DFT results

[r2SCAN+rVV10] tetragonal (P42/nmc) ZrO2:Tm with Tm at a cation-site fraction of 6.25% and compensating V_O at an O-site fraction of 1.56%, stress-free, one quasi-random Zr30Tm2O63 cell (remark: this method missed its lab check): mean static permittivity (at fixed strain) = 40.8, lowest principal static permittivity (at fixed strain) = 20.6, middle principal static permittivity (at fixed strain) = 50.4, highest principal static permittivity (at fixed strain) = 51.3
[r²SCAN] polar orthorhombic (Pca2_1) Hf0.5Zr0.5O2, Mg on 3.12% of cation sites, compensating O vacancies on 1.56% of O sites, uncompensated O vacancies on 1.56% of O sites, stress-free, one quasi-random Zr16Hf15MgO62 cell (remark: not checked against measurements): mean static permittivity (at fixed strain) = 24.5, mean optical permittivity = 4.98, static permittivity along the long axis a (at fixed strain) = 21.0, static permittivity along b (at fixed strain) = 26.3, static permittivity along the polar axis c (at fixed strain) = 26.2